DFT results

According to r²SCAN ΔSCF on r²SCAN+rVV10 geometries, a surface Hf atom (bonded to 6 O, and to O of the adsorbate; 1.3 Å below the adsorbate-free surface's top heavy atom; one of 2 alike) beside reacted HCOOH (split into CHO2 (on Hf) and H (on O)) on clean m-HfO2(-111) (adsorption density 0.76 nm⁻²) (remark: its lab check passed, but had no case like this; other products may be lower; less sure for a transition metal in a compound) has a XPS chemical shift of Hf 4f7/2 from the substrate component of 0.10 eV, an initial-state part of BE(Hf 4f7/2) − BE(substrate Hf 4f7/2) of -0.01 eV and a final-state term of ΔEB(Hf 4f7/2) relative to the substrate peak of 0.11 eV.